First-principles data

With r2SCAN, we obtain for an interstitial H atom in ThSi2-type YSi2 (space group I41/amd, tetragonal) (remark: sensitive to the k-mesh) a H–host binding energy for a single guest atom of -0.74 eV.
Calculations on CsTaWO6 (space group Ima2) with r2SCAN yield a bulk modulus of 111 GPa.
With r2SCAN, we obtain for orthorhombic LiLaAl (space group Imma, orthorhombic) (remark: the magnetic order is undecided) a magnetic moment of 0.09 Bohr magnetons per atom.
With r2SCAN, we obtain for a neutral Al vacancy in YAlO3 (space group Pnma) a M_tot(with vacancy) − M_tot(pristine) of 1 μ_B.
With r2SCAN, we obtain for the (-111) facet of triclinic Be8Cd8Sn16BiP31 (space group P1, triclinic) a surface formation energy of 0.77 J m-2.
With r2SCAN, we obtain for monoclinic SrTmF5 (space group C2/c, monoclinic) a heat of formation of -4.44 eV atom⁻¹.
With r2SCAN, we obtain for the (10-14) surface of RbBa7Sr8O16 (space group C2/m) a surface formation energy of 0.47 J m-2.
Calculations on monoclinic AgCuSnTe3 (space group P21/m, monoclinic) with r²SCAN+rVV10 yield a volumetric mass density of 7.15 g/cm^3, an E_hull (compound itself excluded from the hull) of 84 meV per atom, a cohesion energy of 3.13 eV atom⁻¹ and a total DOS at the Fermi energy of 0.46 per eV per atom.